{"formula": "Al2O3 (amorphous, bare surface)", "case": "Cl atom (bonded to Al) of intact adsorbed AlCl3, surface coverage 0.90 nm⁻²", "xc": "r2SCAN on r2SCAN+rVV10 geometries", "remark": "one small patch, and a learned potential made the glass; partly dissociated, with a bond stretched by over 18%; a bond of the surface opens", "Bader charge on Cl in the ground state [e]": -0.80, "QTAIM charge of Cl in the presence of the core hole, including the hole's charge [e]": 0.05, "ΔN_Bader of the adsorbate (core-hole state minus ground state, overestimates charge transfer)": 0.11}